[LDA+U] VMoF6 (R-3), (10-10) surface, 7.4 Å film: magnetization M = 0.62 μ_B/atom
[r²SCAN] KAgReCl6 (P312): magnetization M = 0.33 μ_B/atom
[GGA-PBEsol] FeCoPt (I4mm), (110) surface, 7.6 Å film: magnetization M = 1.66 μ_B/atom
[GGA-PBEsol] Rb2CoO3 (Cmce) (remark: not the ground state): magnetization M = 0.21 μ_B/atom